Calculations on an extra O atom in amorphous NbN (in one cell, at the highest saddle of the easiest endless path, with nearby atoms Nb 1.97, Nb 2.06, Nb 2.10, Nb 2.35 Å away, without zero-point energy) with DFT-r2SCAN (remark: not checked against measurements; a most stable site has a host atom moved to another place, and a lower one may have been missed; for H in metallic glasses such barriers are mostly above the measured ones; a learned potential made the glass) yield an activation energy of diffusion of 2.79 eV.

With PBEsol on rescaled r²SCAN geometries, we obtain for an extra F atom in amorphous W64B20N16 (mean over cells, without zero-point energy) (remark: not checked against measurements; a site's energy may be too low, if the glass itself settled; a most stable site has a host atom moved to another place, and a lower one may have been missed; one hop may have a higher saddle; a cell of the glass isn't fully settled; the settled glass's own saddles weren't calculated, which makes the barrier unsure; an unconverged hop may be higher; leaves out a cell with no converged saddle; for H in metallic glasses such barriers are mostly above the measured ones; a learned potential made the glass) an activation energy of diffusion of 3.29 eV.

Calculations on an added carbon atom in amorphous Ta75Si25 (in one cell, at the highest saddle of the easiest endless path, with nearby atoms Ta 2.02, Ta 2.05, Ta 2.11, Ta 2.30, Ta 2.33 Å away, without zero-point energy) with RPBE on rescaled r²SCAN geometries (remark: not checked against measurements; the glass itself settled at a site, which makes this unsure; a most stable site has a host atom moved to another place, and a lower one may have been missed; for H in metallic glasses such barriers are mostly above the measured ones; a learned potential made the glass) yield an activation energy of diffusion of 2.38 eV.

With RPBE on rescaled r²SCAN geometries, we obtain for an extra O atom in amorphous Ti42C17N41 (mean over cells, without zero-point energy) (remark: not checked against measurements; a most stable site has a host atom moved to another place, and a lower one may have been missed; an unconverged hop may be higher; a cell of the glass isn't fully settled; the settled glass's own saddles weren't calculated, which makes the barrier unsure; for H in metallic glasses such barriers are mostly above the measured ones; a learned potential made the glass) an activation energy of diffusion of 3.07 eV.

Calculations on an added boron atom in amorphous TaN (averaged over supercells, no ZPE correction) with PBEsol on rescaled r²SCAN geometries (remark: not checked against measurements; the glass itself settled at a site, which makes this unsure; a most stable site has a host atom moved to another place, and a lower one may have been missed; for H in metallic glasses such barriers are mostly above the measured ones; a learned potential made the glass) yield an activation energy of diffusion of 3.13 eV.

Calculations on an added boron atom in amorphous WN (single supercell, highest transition state along the optimal percolating route, d(N) = 1.43 Å, d(W) = 2.11, 2.43, 2.55, 2.59, 2.69 Å, no ZPE) with PBEsol on rescaled r²SCAN geometries (remark: not checked against measurements; a most stable site has a host atom moved to another place, and a lower one may have been missed; one hop may have a higher saddle; an unconverged hop may be higher; for H in metallic glasses such barriers are mostly above the measured ones; a learned potential made the glass) yield an activation energy of diffusion of 3.32 eV.